DFT results

HfO2/SiO2 on Si(001) (model 2), Si atom (bonded to 1 O at 1.72 Å and 2 Si at 2.40 Å; 0.0 Å from the defect's centre; 0.2 Å into the Si from the Si/SiO2 interface at the channel's upper face) at a Si dangling bond (backed by two Si and one O) (charge -1; 0.2 Å into the Si from the Si/SiO2 interface at the channel's upper face) in a stack | HSE (remark: one small model of the interface) | ground-state intrinsic atomic orbital (IAO) charge on the silicon atom 0.17 e